Calculated properties

low-density amorphous InGaZnO4 (4.75 g/cm³), O atom (neighbours Zn at 1.85 Å (which has 3 O), Zn at 1.91 Å (4 O), In at 2.17 Å (5 O); 2.7 Å from the defect) with the most spin in its sphere at interstitial H (charge 0; as H on metal; nearest metals Zn at 1.7 Å, Ga at 2.0 Å, Zn at 3.3 Å, Zn at 3.7 Å and In at 3.7 Å) by HSE06 on r2SCAN geometries (remark: a learned potential made the glass; the structure isn't a minimum in HSE06; this form is never the stable one in HSE06) → s-like net spin within the atom's PAW radius 0.006 electrons, spin-up minus spin-down p occupancy of the atom's PAW sphere 0.254 electrons